First-principles data

DFT-r2SCAN predicts that Ir at the bcc Mo Σ17 (530)[001] symmetric tilt grain boundary (most favorable segregation site, 1 solute per 0.87 nm²) has a shortest Ir–Mo interatomic distance involving the solute of 2.50 Å, a Bader charge of the Ir solute of -1.39 e and a Voronoi volume VV of solute Ir of 16.0 Å^3.